Calculated properties

With HSE06 with spin-orbit coupling, we obtain for InSeCl (Cm) a Rashba parameter at the valence band maximum (HSE06) of 0.60 eV Å, an overall single-axis fraction of the CBM spin texture (HSE06) of 56 %, a difference between the minimum direct gap and the fundamental gap (HSE06+SOC) of 0.25 eV, an overall proportion of VBM spin polarization along one axis from HSE06 of 99 % and a HSE06 VBM valley splitting of 0.000 meV.

Calculations on AgHg2Te2I (Imm2) with HSE06 with spin-orbit coupling yield a Rashba parameter at the valence band maximum (HSE06) of 1.37 eV Å, an overall single-axis fraction of the CBM spin texture (HSE06) of 50 %, a difference between the minimum direct gap and the fundamental gap (HSE06+SOC) of 0.02 eV, an overall proportion of VBM spin polarization along one axis from HSE06 of 51 % and a HSE06 VBM valley splitting of 0.000 meV.

Calculations on Cs2Po2O5 (Amm2) with HSE06 with spin-orbit coupling yield a Rashba parameter at the valence band maximum (HSE06) of 1.14 eV Å, an overall single-axis fraction of the CBM spin texture (HSE06) of 83 %, a difference between the minimum direct gap and the fundamental gap (HSE06+SOC) of 0.01 eV, an overall proportion of VBM spin polarization along one axis from HSE06 of 61 % and a HSE06 VBM valley splitting of 0.000 meV.

With HSE06 with spin-orbit coupling, we obtain for Cs2GeI4 (Fmm2) a Rashba parameter at the valence band maximum (HSE06) of 0.14 eV Å, an overall single-axis fraction of the CBM spin texture (HSE06) of 100 %, a difference between the minimum direct gap and the fundamental gap (HSE06+SOC) of 0.00 eV, an overall proportion of VBM spin polarization along one axis from HSE06 of 99 % and a HSE06 VBM valley splitting of 0.000 meV.

Calculations on CsGeI3 (R3m) with HSE06 with spin-orbit coupling yield a Rashba parameter at the valence band maximum (HSE06) of 0.10 eV Å, an overall single-axis fraction of the CBM spin texture (HSE06) of 50 %, a difference between the minimum direct gap and the fundamental gap (HSE06+SOC) of 0.01 eV, an overall proportion of VBM spin polarization along one axis from HSE06 of 50 % and a HSE06 VBM valley splitting of 0.000 meV.

With HSE06 with spin-orbit coupling, we obtain for InSe (R3m) a Rashba parameter at the valence band maximum (HSE06) of 0.09 eV Å, an overall single-axis fraction of the CBM spin texture (HSE06) of 50 %, a difference between the minimum direct gap and the fundamental gap (HSE06+SOC) of 0.00 eV, an overall proportion of VBM spin polarization along one axis from HSE06 of 50 % and a HSE06 VBM valley splitting of 0.000 meV.

Calculations on AgHgGaTe3 (Cm) with HSE06 with spin-orbit coupling yield a Rashba parameter at the valence band maximum (HSE06) of 1.17 eV Å, an overall single-axis fraction of the CBM spin texture (HSE06) of 91 %, a difference between the minimum direct gap and the fundamental gap (HSE06+SOC) of 0.00 eV, an overall proportion of VBM spin polarization along one axis from HSE06 of 72 % and a HSE06 VBM valley splitting of 0.000 meV.

With HSE06 with spin-orbit coupling, we obtain for CsBi3O4I2 (Amm2) a Rashba parameter at the valence band maximum (HSE06) of 0.16 eV Å, an overall single-axis fraction of the CBM spin texture (HSE06) of 51 %, a difference between the minimum direct gap and the fundamental gap (HSE06+SOC) of 0.23 eV, an overall proportion of VBM spin polarization along one axis from HSE06 of 89 % and a HSE06 VBM valley splitting of 0.000 meV.

With HSE06 with spin-orbit coupling, we obtain for Zn3PI3 (Pm) a Rashba parameter at the valence band maximum (HSE06) of 0.36 eV Å, an overall single-axis fraction of the CBM spin texture (HSE06) of 50 %, a difference between the minimum direct gap and the fundamental gap (HSE06+SOC) of 0.00 eV, an overall proportion of VBM spin polarization along one axis from HSE06 of 100 % and a HSE06 VBM valley splitting of 0.000 meV.

With HSE06 with spin-orbit coupling, we obtain for RbBiF4 (P21) a Rashba parameter at the valence band maximum (HSE06) of 0.10 eV Å, an overall single-axis fraction of the CBM spin texture (HSE06) of 99 %, a difference between the minimum direct gap and the fundamental gap (HSE06+SOC) of 0.04 eV, an overall proportion of VBM spin polarization along one axis from HSE06 of 58 % and a HSE06 VBM valley splitting of 0.000 meV.

With HSE06 with spin-orbit coupling, we obtain for BaSnSb2Te5 (P3m1) a Rashba parameter at the valence band maximum (HSE06) of 2.43 eV Å, an overall single-axis fraction of the CBM spin texture (HSE06) of 50 %, a difference between the minimum direct gap and the fundamental gap (HSE06+SOC) of 0.00 eV, an overall proportion of VBM spin polarization along one axis from HSE06 of 50 % and a HSE06 VBM valley splitting of 0.000 meV.

Calculations on CsBiF4 (P2_1) with HSE06 with spin-orbit coupling yield a Rashba parameter at the valence band maximum (HSE06) of 0.11 eV Å, an overall single-axis fraction of the CBM spin texture (HSE06) of 100 %, a difference between the minimum direct gap and the fundamental gap (HSE06+SOC) of 0.02 eV, an overall proportion of VBM spin polarization along one axis from HSE06 of 81 % and a HSE06 VBM valley splitting of 0.000 meV.

With HSE06 with spin-orbit coupling, we obtain for KNaPb2O3 (C2) a Rashba parameter at the valence band maximum (HSE06) of 0.41 eV Å, an overall single-axis fraction of the CBM spin texture (HSE06) of 41 %, a difference between the minimum direct gap and the fundamental gap (HSE06+SOC) of 0.02 eV, an overall proportion of VBM spin polarization along one axis from HSE06 of 60 % and a HSE06 VBM valley splitting of 0.000 meV.

With HSE06 with spin-orbit coupling, we obtain for Bi2InAlSe6 (R3m) a Rashba parameter at the valence band maximum (HSE06) of 1.30 eV Å, an overall single-axis fraction of the CBM spin texture (HSE06) of 50 %, a difference between the minimum direct gap and the fundamental gap (HSE06+SOC) of 0.01 eV, an overall proportion of VBM spin polarization along one axis from HSE06 of 50 % and a HSE06 VBM valley splitting of 0.000 meV.

Calculations on PbZnGeO4 (Cc) with HSE06 with spin-orbit coupling yield a Rashba parameter at the valence band maximum (HSE06) of 0.11 eV Å, an overall single-axis fraction of the CBM spin texture (HSE06) of 99 %, a difference between the minimum direct gap and the fundamental gap (HSE06+SOC) of 0.04 eV, an overall proportion of VBM spin polarization along one axis from HSE06 of 63 % and a HSE06 VBM valley splitting of 0.000 meV.

Calculations on ZrPo3Cl6 (P2) with HSE06 with spin-orbit coupling yield a Rashba parameter at the valence band maximum (HSE06) of 2.28 eV Å, an overall single-axis fraction of the CBM spin texture (HSE06) of 95 %, a difference between the minimum direct gap and the fundamental gap (HSE06+SOC) of 0.06 eV, an overall proportion of VBM spin polarization along one axis from HSE06 of 98 % and a HSE06 VBM valley splitting of 0.000 meV.